First-principles data

formula	symmetry	case	functional	remark	result
Ru interstitial inside the layer of free-standing monolayer 2H-MoS2	-	-	rev-vdW-DF2	-	most stable charge with Fermi level in mid gap 0.00 e
α-cristobalite SiO2(101) with a single-silanol density of 4.9 nm⁻²	-	band of the bend of OH bonded to La and Si (the 2nd highest in wavenumber of 3 such; one mode per cell) at the reacting site before the step La-O-H* + Hf(NMe2)4 → La-O-Hf(NMe2)3* + HNMe2 (earlier: LaCp3 binds at O-H and loses Cp as CpH, then H2O replaces the grafted group's Cp with OH, releasing CpH (twice)), in-plane cell area of 1.6 nm²	r2SCAN+rVV10	not checked against measurements; other bonds also changed, which the equation doesn't show	infrared intensity (per cell, field normal to the surface) 74 km/mol
protonolysis reaction HfCl3I(g) + HI(g) → HfCl2I2(g) + HCl(g)	-	-	ωB97X-D3(BJ)	-	activation entropy at 298 K and 1 bar (from separated reactants, singlet path) -140.4 J/(mol K); zero-point contribution to the activation enthalpy (from separated reactants, singlet path) -2.7 kJ/mol
hexagonal Pd2Si	#189	Mg substitutional on Pd (Mg_{Pd}), most stable of the symmetry-inequivalent sites	RPBE on r2SCAN geometries	not checked against measurements	solution energy (against bulk Mg and bulk Pd) 0.01 eV
wurtzite ZnO	#186	Bi substitutional on Zn (Bi_{Zn}), total magnetization (μB): 1 for q = +2, 0 for q = +1	DFT-HSE06	such values missed their lab check	emission width at 0 K (electron capture at charge +2) 0.44 eV
α-Al2O3	-	Cl–Si complex (Cl_{O}–Si_{Al}), charge +1, spin 1/2, about C1 symmetry, nucleus: Cl with 3 Al at 2.12 to 2.23 Å and 1 Si at 2.38 Å, part of the defect, 2.38 Å from the atom with the most spin	PBEsol on HSE06 geometries	this charge is never the stable one; the sign means little, as η is near 1	quadrupole coupling eQVzz/h of ³⁵Cl 13.6 MHz
amorphous Ga-Zn oxide (Ga:Zn = 1:1)	-	O atom (neighbours Ga at 1.87 Å (which has 5 O), Zn at 1.93 Å (4 O), Zn at 2.00 Å (3 O); 3.2 Å from the defect) at an O vacancy (charge 0; the missing O was bonded to 1 Ga and 3 Zn; nearest metals Zn at 1.6 Å, Zn at 1.6 Å, Zn at 1.9 Å, Ga at 2.2 Å and Ga at 3.2 Å), 1 eV broadening, energy scale calibrated to ZnO's measured peak	LAK with a full core hole on r2SCAN geometries	such values missed their lab check; a learned potential made the glass	onset of the O K-edge absorption (where the cross-section reaches 0.25 Mb) 531.81 eV; centroid of the O K-edge absorption (over 528 to 548 eV) 538.62 eV; peak energy of the O K-edge absorption (1st of 3 peaks) 533.1 eV; peak energy of the O K-edge absorption (2nd of 3 peaks) 534.7 eV; peak energy of the O K-edge absorption (3rd of 3 peaks) 546.8 eV
bixbyite In2O3	Ia-3	Al on In's site next to N on O's site, charge 0, spin 1/2, on the In site with 6 O at a mean 2.18 Å, about C1 symmetry, nucleus: Al with 5 O at 1.96 to 2.02 Å and 1 N at 2.01 Å, part of the defect, 2.01 Å from the atom with the most spin	r2SCAN on HSE06 geometries	-	quadrupole coupling eQVzz/h of ²⁷Al -5.77 MHz; net spin on the atom (in its Voronoi cell) -0.007 electrons